gallium phosphide, Zn(Ga), charge state -1 | r2SCAN | average partial charge from Bader analysis of 4 phosphorus atoms 2.3 Å away from the defect center -0.80 e | average partial charge from Bader analysis of 11 gallium atoms 3.8 Å away from the defect center 0.80 e
indium phosphide, Cd(In)–P(In) center, charge +1, atom: P with 4 P at 2.21 to 2.25 Å, part of the defect | r2SCAN | ground-state q_Bader(P) 0.07 e | defect-induced change in the Bader charge on phosphorus 0.89 e